Calculated properties

compound; space group; theory; nearest neighbours (Mg–Cu) [Å]; nearest neighbours (Ni–Cu) [Å]; nearest neighbours (Cu–Zn) [Å]
Mg2NiCu4Zn; P4/mmm; r2SCAN; 2.59; 2.59; 2.64